First-principles data

crystal; space group; functional; result
calcium imide; R3m; GGA-PBEsol; "maximum longitudinal piezoelectric stress coefficient 1.28 C/m²; largest d33 over all crystal orientations 20.0 pC/N; largest g33 over all crystal orientations 72.8 mV m/N; highest piezoelectric charge constant in shear 40.0 pC/N; hydrostatic piezoelectric strain constant 8.7 pC/N; maximum thickness-mode coupling k_t² for longitudinal bulk acoustic waves 4.7 %"
ZnInPO4; Pna21; r2SCAN+rVV10; "maximum longitudinal piezoelectric stress coefficient 0.53 C/m²; maximum effective transverse piezoelectric coefficient e31,f 1.06 C/m²; hydrostatic piezoelectric strain constant 0.5 pC/N; lowest principal piezoelectric d coefficient (E ∥ polar axis) -3.7 pC/N"
CsNb3O6(SeO3)(TeO3); P63; r²SCAN; "maximum longitudinal piezoelectric stress coefficient 0.56 C/m²; largest d33 over all crystal orientations 9.9 pC/N; largest g33 over all crystal orientations 66.2 mV m/N; highest piezoelectric charge constant in shear 19.2 pC/N; hydrostatic piezoelectric strain constant 11.1 pC/N; maximum thickness-mode coupling k_t² for longitudinal bulk acoustic waves 3.8 %"
TiZr7O16; P1; r²SCAN; "maximum longitudinal piezoelectric stress coefficient 3.06 C/m²; largest d33 over all crystal orientations 29.3 pC/N; largest g33 over all crystal orientations 90.9 mV m/N; highest piezoelectric charge constant in shear 48.8 pC/N; hydrostatic piezoelectric strain constant 31.3 pC/N; maximum thickness-mode coupling k_t² for longitudinal bulk acoustic waves 18.9 %"
HoCuSnCl6; R3; GGA-PBEsol; "maximum longitudinal piezoelectric stress coefficient 0.62 C/m²; largest d33 over all crystal orientations 31.2 pC/N; largest g33 over all crystal orientations 217.7 mV m/N; highest piezoelectric charge constant in shear 27.2 pC/N; hydrostatic piezoelectric strain constant 23.9 pC/N; maximum thickness-mode coupling k_t² for longitudinal bulk acoustic waves 11.2 %"